La₃Pr₂Au₄ [P6₃/mcm, #193] by DFT (r2SCAN) => formation energy -0.72 eV per atom